## a-SiO2 (4.1 OH/nm²), band of the Si-C stretch of CH2 bonded to C and Si (mixed with the skeletal bend at Si bonded to C, two Cl and O; one mode per cell) at the reacting site after the step O-H* + Si(nPr)Cl3 → O-Si(nPr)Cl2* + HCl, cell area 1.5 nm²
PBEsol results
remark: not checked against measurements; one small patch, and a learned potential made the glass; the product may have lower forms; rough, from few k-points
infrared intensity per cell, sum of the two in-plane polarizations: 8.6 km/mol

## clean Si(001)-2×1, band of the scissor of SiH2 bonded to Si (mixed with the scissor of SiH2 bonded to Ge and Si; one mode per cell) at the reacting site after the step Si2H6(g) → Si2H5* + H* (at the two atoms of one dimer (bare Si and bare Ge)), 2.4 nm² cell
PBEsol results
remark: not checked against measurements; the product may have lower forms; rough, from few k-points
infrared intensity per cell, sum of the two in-plane polarizations: 170 km/mol